Computed values

Calculations on an In atom (bonded to 5 O; 3.98 Å from the defect) at interstitial H (charge -1; as a hydroxyl; nearest metals Zn at 2.5 Å, In at 2.5 Å, In at 2.7 Å, Zn at 2.7 Å and Zn at 2.8 Å) in amorphous InGaZnO4 quenched at 270 K/ps with r²SCAN (remark: such values missed their lab check, which had only other elements; a learned potential made the glass; the structure isn't a minimum in HSE06; it may ionize in a larger cell; metals trap two of the electrons, and in HSE06 such forms are almost never as stable as charge +1; includes a lasting rearrangement of the glass) yield a quadrupole coupling C_Q of ¹¹⁵In of -121 MHz and a field-gradient asymmetry η of 0.47.